Computed values

r²SCAN + spin-orbit coupling + Boltzmann transport with a constant relaxation time gives BaPd2Sb2 in #129 (relaxed using the r2SCAN functional) (remark: the same calculation in r2SCAN missed its lab check on Hall coefficients for a constant mean free path; so anisotropic that a polycrystal's value can lie far from the mean) an ordinary weak-field Hall coefficient at 295 K (negative if electron-like) (field along a) of -0.341 ×10⁻¹⁰ m³/C, an ordinary weak-field Hall coefficient at 295 K (negative if electron-like) (field along c) of -1.35 ×10⁻¹⁰ m³/C and an ordinary weak-field Hall coefficient at 295 K (negative if electron-like) (averaged over directions) of -0.677 ×10⁻¹⁰ m³/C.

r2SCAN predicts that an O atom (bonded to 3 In and 1 Zn; 2.82 Å from the defect) at interstitial H (charge +1; as a hydroxyl; nearest metals Zn at 2.3 Å, Ga at 2.4 Å, Zn at 2.7 Å, In at 2.8 Å and Ga at 2.9 Å) in a-In–Ga–Zn–O with cation ratio In:Ga:Zn = 3:1:2 (remark: not checked against measurements; a learned potential made the glass; without the cell's charged background, about 0.2 eV higher per unit of positive charge; with the core hole its sign may differ) has an initial-state O 1s binding-energy shift (relative to its element's mean in the defect-free film) of 0.27 eV and an initial-state O 1s binding-energy shift (relative to the same atom without the defect) of 0.05 eV.

ωB97M-V//ωB97X-D3(BJ) predicts that the electron-attachment-induced cleavage of vapor-phase GaH(PH3) into neutral Ga(PH3) and the atomic hydrogen anion (remark: not checked against measurements) has a thermochemical threshold energy at 0 K of 2.08 eV.

scalar-relativistic ωB97M-V gives the Ba–Ba pair (neutral atoms, isolated) (collision: head-on, energy: CM frame, electronic state: lowest found) (remark: not checked against measurements) a distance of closest approach (at 1000 eV) of 0.754 Å and a distance of closest approach (at 3000 eV) of 0.539 Å.

r²SCAN+rVV10 gives a substrate-free ZrO2 film 8 cation layers thick, cut parallel to the (112) plane of the tetragonal P42/nmc crystal (reference cell for hkl: 3.6 × 3.6 × 5.2 Å, adsorbate loading per face: 4 H2O per 37 Å²) (remark: the same calculation in HSE06 missed its lab check; it may have no barrier to the lower form; sensitive to the arrangement of H; only metastable; the k-mesh can miss a band edge) an ionisation energy (from the bulk band edge, mean of both faces) of 6.37 eV.

RPBE predicts that Ti at the coincidence interface of Ir(111) with β-Si3N4(0001) (one solute atom per 1.60 nm², matched at 25:3 surface cells, rotated by 30°, Si3N4 strained by 3.2% and 3.2%) (remark: the same calculation in r2SCAN missed its lab check; an idealized interface, with no sites tried inside the Si3N4; includes a transfer of charge that parted faces wouldn't have) has a Rice-Wang change in the work of separation per solute atom (negative if embrittling) (solute on the Si3N4 fracture surface) of 2.40 eV.

r2SCAN predicts that a Ga atom (bonded to 4 O; 3.27 Å from the defect) at an O vacancy holding one H (charge +1; as H on metal; the missing O was bonded to 2 Ga and 1 Zn; nearest metals Ga at 1.8 Å, Ga at 2.0 Å, Zn at 2.7 Å, Zn at 2.9 Å and Zn at 3.2 Å) in amorphous InGaZnO4 (cooled at 3 K/ps) (remark: not checked against measurements; a learned potential made the glass; without the cell's charged background, about 0.2 eV higher per unit of positive charge; with the core hole its sign may differ) has an initial-state Ga 1s binding-energy shift (relative to its element's mean in the defect-free film) of 0.05 eV and an initial-state Ga 1s binding-energy shift (relative to the same atom without the defect) of 0.04 eV.

r²SCAN+rVV10 on rescaled r²SCAN geometries gives the bound O–vacancy pair, with the vacancy on the Ti site, in TiSi2 in #70 (O adjacent to 2 Si) (remark: not checked against measurements) a binding energy of interstitial O to the vacancy (positive if they attract, without zero-point energy) of 1.62 eV and a binding energy of interstitial O to the vacancy (positive if they attract, with zero-point energy from r2SCAN) of 1.63 eV.

B2GP-PLYP-D3(BJ)//ωB97X-D3(BJ) predicts that the gas-phase ion-pair formation e⁻ + Ru(chd)(CO)2 → Ru(CO)2⁻ + chd⁺ + e⁻ (chd: 1,3-cyclohexadiene) (remark: not checked against measurements) has a thermochemical threshold energy at 0 K of 9.54 eV.

r²SCAN+rVV10 gives the reaction B-N + H2 → B-H + H-N of one molecule with one B-N bond in sp²-hybridized amorphous BN (bond selected as typical, B–N distance 1.44 Å, first shell of 3 N for the attacked B and 3 B for the leaving N, B–N–B angles involving the bond 110°, 119°) (remark: this method missed its lab check on reaction energies; the glass is a bond-switching model) a free energy of reaction (each gas at 1 bar, 25 °C) of 1.07 eV, a free energy of reaction (each gas at 1 bar, 400 °C) of 1.57 eV and a free energy of reaction (each gas at 1 bar, 900 °C) of 2.24 eV.

PBEsol + Boltzmann transport with a constant mean free path gives ScNi4Sn in #216 (relaxed using the r2SCAN functional) (remark: the same calculation in r2SCAN missed its lab check) an ordinary weak-field Hall coefficient at 295 K (negative if electron-like) of -0.454 ×10⁻¹⁰ m³/C.

harmonic transition-state theory on rev-vdW-DF2 predicts that the reaction Rh(C2H4)2(Cp)* → Rh(C2H4)(Cp)* + C2H4* on Rh(111) precovered with 1.3 (Cp) per nm² (1.57 nm² of surface per periodic cell) (remark: this method missed its lab check on clean surfaces' barriers; may be too fast, as any rise to the separated fragments isn't counted) has a log10 of the forward rate constant in s⁻¹ (200 °C) of 4.1, a log10 of the forward rate constant in s⁻¹ (300 °C) of 6.0 and a log10 of the forward rate constant in s⁻¹ (400 °C) of 7.3.

r²SCAN+rVV10 gives gadolinium-doped HfO2 in the polar Pca2_1 phase, Gd on 12.5% of cation sites with compensating V_O on 3.12% of O sites (fully relaxed Hf28Gd4O62 supercell, one special quasi-random structure) (remark: not checked against measurements) a lattice constant a of 5.256 Å, a lattice constant b of 5.065 Å and a lattice constant c of 5.118 Å.

r2SCAN predicts that an O atom (bonded to 1 Ga and 3 Zn; 2.77 Å from the defect) at an O vacancy holding two H (charge 0; as two H on metals; the missing O was bonded to 1 In, 1 Ga and 2 Zn; nearest metals Zn at 1.7 Å, Ga at 1.9 Å, Zn at 2.3 Å, In at 2.4 Å and Zn at 3.5 Å) in amorphous In-Ga-Zn oxide (In:Ga:Zn = 1:3:2) (remark: not checked against measurements; a learned potential made the glass; with the core hole its sign may differ) has an initial-state O 1s binding-energy shift (relative to its element's mean in the defect-free film) of 0.67 eV and an initial-state O 1s binding-energy shift (relative to the same atom without the defect) of 0.09 eV.

r²SCAN+rVV10 gives a C atom (bonded to 3 H and Al; one of 2 alike) of intact adsorbed AlHMe2 on OH/H-terminated Si(100)-(2×1) (one of each per dimer, all OH on the same side of the dimer row) (at a coverage of 0.85/nm²) a shortest bond length C-H of 1.09 Å, a longest bond length C-H of 1.10 Å, a bond length C-Al of 1.97 Å and a height above the adsorbate-free surface's top heavy atom of 1.3 Å.

r²SCAN+rVV10 predicts that the reaction SiH2Cl2(g) → SiHCl2* + H* (dissociative adsorption; SiHCl2 goes to the Ge atom and H to the Si atom) at two neighbouring rebonded atoms at a step's foot (bare Si and bare Ge) on Si(001)-(2×1) with SB steps having rebonded edges and H passivation away from the reaction site (cell cross-section 4.73 nm² parallel to the surface) has a zero-point correction to the adsorption energy before reaction of 0.01 eV and a zero-point correction to the reaction energy (from the separated reactants to the product) of 0.02 eV.

r²SCAN-D4//ωB97X-D3(BJ) gives gaseous Ru(MeCp) (name: (methylcyclopentadienyl)ruthenium) a vertical ionization energy of 5.60 eV.

rev-vdW-DF2 gives Nb5P3 in #62 (remark: not checked against measurements) an energy of formation (from solid Nb and black phosphorus) of -0.91 eV/atom.

DD-PBE0 on HSE06 geometries predicts that Cu on Hf's site in HfZrO4 in Pc (polar orthorhombic phase, Hf and Zr in alternate (001) planes, charge +1, spin 2, about C1 symmetry, nucleus: Cu with 6 O at 1.94 to 2.22 Å, part of the defect and with the most spin) (remark: transition-metal guests' couplings missed their lab check; this charge is never the stable one; a lower, rearranged state exists; the orbital term is left out, and may be large) has an axial ⁶³Cu hyperfine coupling b (A∥ = a + 2b) of 9.41 MHz.

LAK with a full core hole on r²SCAN geometries predicts that an O atom (neighbours Ga at 1.77 Å (which has 4 O), Ga at 1.94 Å (3 O), Ga at 1.95 Å (6 O); 3.23 Å from the defect) at an O vacancy (charge 0; the missing O was bonded to 3 Ga; nearest metals Ga at 1.7 Å, Ga at 1.9 Å, Ga at 3.1 Å, Ga at 3.2 Å and Ga at 3.7 Å) in Ga2O3 in the amorphous phase (spectrum broadened by 1 eV, photon energies calibrated using the experimental ZnO peak) (remark: not checked against measurements; a learned potential made the glass; includes a lasting rearrangement of the glass) has a peak cross-section of the O K-edge absorption (1st of 3 peaks) of 0.84 Mb, a peak cross-section of the O K-edge absorption (2nd of 3 peaks) of 1.08 Mb and a peak cross-section of the O K-edge absorption (3rd of 3 peaks) of 0.41 Mb.

HSE06 at r²SCAN's lattice gives a complex of a vacant oxygen site and substitutional boron on the silicon site in low quartz (SiO2) (charge +1, C1 symmetry, local vibrational mode: the 2nd highest of 4) (remark: its lab check passed, but had no case like this) a harmonic wavenumber of 1360 cm-1.

optB88-vdW//rev-vdW-DF2 predicts that the reaction Ru(Me-amd)* → Ru(CH3NC(CH3)NCH2)* + H* on Ru(0001) (Me-amd: N,N'-dimethylacetamidinate) (remark: the same calculation in rev-vdW-DF2 missed its lab check) has an activation barrier from the adsorbed reactant of 0.45 eV.

RPBE on rescaled rev-vdW-DF2 geometries gives substitutional Ru at the Mo site 1.2 Å below the Si-terminated (10-11) surface of hexagonal MoSi2 (remark: the same calculation in rev-vdW-DF2 missed its lab check on pure metals) a substitution energy (Ru taken from solid Ru, Mo returned to solid Mo) of -0.37 eV and a segregation energy (from the like site 4.6 Å deep, negative if this site is favored) of -0.51 eV.

rev-vdW-DF2 predicts that BC* on Si-terminated IrSi(011) (setting with b < a < c) (remark: this method missed its lab check; the surface itself rearranges) has a formation energy (against BH3(g), CH4(g) and H2(g)) of 1.78 eV.